r2SCAN+rVV10 gives KCaInTe3 in Cmcm an enthalpy of formation of -1.18 eV/atom.
r2SCAN+rVV10 gives Ba2Zr6BBr17 in I4/m, #87 an enthalpy of formation of -1.82 eV/atom.
r²SCAN predicts that La2CoNiSi4 in Amm2, #38 has an enthalpy of formation of -0.76 eV/atom.
r²SCAN predicts that VPd3Pt2 in Cmmm, #65 has an enthalpy of formation of -0.29 eV/atom.